First-principles data

| Formula | Space group | System | Functional | Remark | Result |
|---|---|---|---|---|---|
| gas-phase ligand exchange NiCp(NO) + AlH3 → NiH(NO) + AlH2Cp | - | - | r2SCAN-D4//ωB97X-D3(BJ) | not checked against measurements; spin-contaminated | heat of reaction ΔH at 298 K 154.6 kJ/mol |
| gas-phase ion-pair formation e⁻ + ZrCl3(hmds) → ZrCl2(hmds)⁺ (rearranged) + Cl⁻ + e⁻ | - | hmds: bis(trimethylsilyl)amido | ωB97M-V//ωB97X-D3(BJ) | not checked against measurements | thermochemical onset at 0 K 7.02 eV |
| tantalum diboride | P6/mmm | silicon diffusion by exchange with a vacancy, substituting for Ta, as a complex with a vacant Ta site | DFT-r2SCAN | not checked against measurements; the ideal crystal is unstable in this method; an upper bound; activation energies built on it missed their lab check | migration energy in the (001) plane 4.48 eV; upper bound on the 3D migration barrier 6.93 eV; maximum saddle-point energy of the dopant-moving jumps, with the lowest dopant–vacancy pair as zero 0.82 eV |
| sapphire (aluminum oxide) | - | nitrogen interstitial (N<sub>i</sub>), μ<sub>tot</sub>(q = +2) = 1 μB, μ<sub>tot</sub>(q = +1) = 2 μB | DD-r2SCAN | the same atoms are lower as another defect; a lower electronic state was found; one vibration describes it poorly; such values missed their lab check | Huang–Rhys factor in charge state +2, starting from the geometry of charge state +1 27; effective phonon frequency ħΩ for charge state +2 in the +2/+1 configuration coordinate diagram 106 meV; Huang–Rhys factor in charge state +1, starting from the geometry of charge state +2 110; effective phonon frequency ħΩ for charge state +1 in the +2/+1 configuration coordinate diagram 53 meV |
| a 5-atom Co cluster on hydroxylated monoclinic HfO2(-111), with 2.3 terminal OH and 2.3 bridging OH per nm² | - | lowest form found, unreacted with the surface | DFT-PBEsol | the same calculation in r2SCAN+rVV10 missed its lab check; rests on an intact structure that is metastable against reacting with the surface | fragmentation energy into adsorbed clusters of 3 and 2 atoms 2.19 eV |
| β-Si3N4(10-10) with 4.5 NH2 and 4.5 NH per nm², after adsorbing 0.8 HF per nm² | - | 1.32 nm² cell | r2SCAN+rVV10 | - | back bonds broken per computational cell 0 |
| 3C-silicon carbide | F-43m | interstitial silicon (Si<sub>i</sub>), 3C polytype, charge 0, C2v symmetry, local vibrational mode: the highest of 4, mainly a stretch of C-Si | DFT-r2SCAN | may lie within the host's longitudinal optical band | harmonic wavenumber ν̃ 1022 cm^-1; harmonic frequency with the defect's ²⁸Si replaced by ³⁰Si 1019 cm^-1 |
| gas-phase addition Mo((CH3)3CN)2(N(CH3)2)2 + HCl → Mo((CH3)3CNH)((CH3)3CN)(N(CH3)2)2Cl | - | - | r2SCAN-D4//ωB97X-D3(BJ) | not checked against measurements | heat of reaction ΔH at 298 K -88.9 kJ/mol |
| a shorted capacitor of tetragonal (P4mm) PbZr0.5Ti0.5O3 (001) between Ni(001) electrodes | - | 16 cation planes thick, ending in (Zr,Ti)O2 below and PbO above, ordered alloy, fcc Ni strained to fit the film, single domain, polarized away from the top interface | RPBE on r2SCAN+rVV10 geometries | the same calculation in HSE06 missed its lab check; an interface reacted; carriers spilled into the film in r2SCAN+rVV10, so barriers and fields reflect a pinned band edge, not the interface | electron injection barrier at the electrode from which the polarization points away 0.99 eV; electron injection barrier at the electrode to which the polarization points -0.23 eV; E<sub>F</sub> − E<sub>V</sub> at the interface that the polarisation points away from 1.51 eV; p-type SBH (polarization into the interface) 2.73 eV |
| O vacancy with added S near the amorphous HfO<sub>2</sub>/amorphous InGaZnO<sub>4</sub> interface | - | in the amorphous HfO<sub>2</sub>, 0.0 Å away from interface 1 | DFT-HSE06 | one site in one model | net spin magnetic moment in charge state +2 0.00 Bohr magnetons; S–O bond length, the shortest bond of the S atom, in charge state +2 1.658 angstrom; IAO partial charge on S (charge state +2) 0.05 e |
| bare rutile TiO<sub>2</sub>(110) | - | ordered monolayer of the alcohol C8H18O (R-OH → RO* + H*, R = octyl, H* on a surface anion), 3.49 molecules/nm², 2 per cell | rev-vdW-DF2 | sensitive to the slab's thickness; protons moved, so the layer isn't quite the equation's product | number of gauche defects in the chains 0 per cell; mean number of adsorbate–substrate bonds 1 per molecule; average O(molecule)–Ti(surface) bond distance 2.06 angstrom |
| HZO | Pc | titanium–yttrium complex (Ti<sub>Hf</sub>–Y<sub>Zr</sub>), polar orthorhombic phase, Hf and Zr in alternate (001) planes, charge 0, spin 1/2, about C1 symmetry, nucleus: Y with 8 O at 2.16 to 3.02 Å, part of the defect, 2.38 Å from the atom with the most spin | DFT-HSE06 | hardly checked against measurements for such a metal; a lower, rearranged state exists; the isotropic part lacks core polarization | yttrium-89 principal hyperfine coupling closest to zero -0.27 MHz; ⁸⁹Y hyperfine A-tensor eigenvalue of second-largest magnitude 1.09 MHz; largest-magnitude principal component of A(⁸⁹Y) 1.16 MHz |